lithium silver indium sulfide LiAgIn₂S₄ (I-4) / r²SCAN+D3(BJ)-ATM / electron band mass 0.23 m₀